Task: estimate the r²SCAN with HSE06 band edges result for a Li_Sr center in distrontium zinc disilicate (Sr2ZnSi2O7) in P-42_1m (remark: further charges may be stable).
Answer: number of unpaired electrons per defect of charge 0 1 and number of unpaired electrons per defect of charge -1 0.00

Q: What does DFT-HSE06 give for the S_Ge-Bi_Ge complex in diamond-cubic germanium?
A: The complex binding energy ((Bi_Ge-S_Ge)• from Bi_Ge• + S_Ge×, energy cost of separating the pair) is 1.24 eV and the complex binding energy ((Bi_Ge-S_Ge)′ from Bi_Ge• + S_Ge× + 2 e⁻, energy cost of separating the pair) is 1.35 eV.

Q: What does DFT-r2SCAN give for a (100) slab of magnesium metal (Mg) in Im-3m (outermost layer Mg, subsurface Mg)?
A: The workfunction is 3.45 eV.
Experiment gives Mg (P63/mmc) a work function of 3.6 eV (value at 0 K).

Task: estimate the DFT-HSE06 result for the (010) ZnGeAsP surface in Cc (outermost layer ZnGeAsP, subsurface ZnGeAsP, from the bulk band edges).
Answer: ionization energy 5.40 eV

Q: What does DFT-HSE06 give for the H_i-F_i complex in indium gallium zinc oxide (InGaZnO4) in P2/m (alloy in an ordered configuration) (remark: F_i–H_i(+2) is lower with its parts further apart; the host may rearrange around F_i–H_i(+2))?
A: The M_tot (q = +2) is 2 μ_B.

Q: What does r²SCAN with HSE06 band edges give for C on S's site in Al4C2SeS in I-4?
A: The ZPL (h⁺ capture at q = -2) is 1.56 eV, the Franck–Condon relaxation energy on hole trapping by the -2 charge state is 0.42 eV, the mean phonon energy ħω for hole capture at q = -2 is 43 meV, the HR factor S, lower limit (h⁺ capture, charge state -2) is 9.7, the classical NMP hole-capture barrier (initial charge state -2) is 0.77 eV and the emission peak energy for radiative hole capture in charge state -2 is 1.14 eV.

Q: What does PBE0 give for the O_i-Si_Hf complex in hafnium dioxide (HfO2) in Pca2_1 (remark: some electrons of Si_Hf–O_i(-4) may be the host's own)?
A: The (−4/−2) CTL above the VBM is 5.78 eV.

Task: estimate the DFT-r2SCAN result for C on As's site next to Ga on As's site in zinc-blende GaAs in F-43m.
Answer: (0/+1) CTL above the VBM -0.05 eV, (−1/0) CTL above the VBM 0.18 eV, (−2/−1) CTL above the VBM 0.52 eV and (−3/−2) CTL above the VBM 0.88 eV